[HISS] V_O + 2 H near the a-HfO2/a-InGaZn4O7 interface, z = 1.8 Å into amorphous HfO2, with z = 0 at interface 1 (remark: one site in one model; the defect moves or rebonds away from this site; a lower structure may be missing; the passivant doesn't stay bonded at the defect; not checked against measurements): ΔE_pass relative to H2 molecules, EF at mid-gap of a-InGaZn4O7 (negative = exothermic) = -3.39 eV